Calculated properties

According to r2SCAN, Cu diffusing along the Al(111)/TiN(111) CSL interface (N termination) (lattices matched 13:12 by surface cells, in-plane rotation 16.1°, TiN lattice strained to fit by -1.7% and -1.7%) (remark: this method missed its lab check; an idealized interface; the clean interface may be only metastable) has a relative energy of substitutional Cu, referenced to the most stable Cu state there of 0.00 eV, an energy difference between the substitutional Cu–vacancy pair on Al sites and the most stable state of Cu there of 0.35 eV and an E(Cu interstitial or interstitialcy) − E(most stable Cu state there) of 0.99 eV.

According to RPBE, Cu diffusion along the Σ7 (0001) twist grain boundary in hcp Ru (remark: the same calculation in r2SCAN missed its lab check) has a relative energy of substitutional Cu, referenced to the most stable Cu state there of 0.00 eV and an energy difference between the substitutional Cu–vacancy pair on Ru sites and the most stable state of Cu there of 1.63 eV.

At the RPBE level, Cu diffusion along the Σ3 (112)[1-10] symmetric tilt grain boundary in fcc Rh (remark: the same calculation in r2SCAN missed its lab check) shows a relative energy of substitutional Cu, referenced to the most stable Cu state there of 0.00 eV, an energy difference between the substitutional Cu–vacancy pair on Rh sites and the most stable state of Cu there of 1.41 eV and an E(Cu interstitial or interstitialcy) − E(most stable Cu state there) of 1.69 eV.